With RPBE//rev-vdW-DF2, we obtain for the elementary step HCOOH* → COOH* + H* on EtCp-covered Mo(110) (2.3 EtCp nm⁻²) (periodic surface cell of 1.75 square nanometres) (remark: the barrier may be far too high, as the path may not begin at the reactant's lowest pose; any barrier to entering the layer is left out) a transition-state energy relative to the gas-phase reactant of 0.26 eV.

With optB88-vdW//rev-vdW-DF2, we obtain for N$_{2}$H$_{4}$(ads) → NH$_{2}$NH(ads) + H(ads) on chd-precovered (1.3 nm⁻²) Ru(0001) (1.59 nm² cell, chd: 1,3-cyclohexadiene) (remark: the same calculation in rev-vdW-DF2 missed its lab check on clean surfaces' barriers; the search may have missed a lower arrangement of the layer; any barrier to entering the layer is left out) a transition-state energy relative to the gas-phase reactant of -0.53 eV.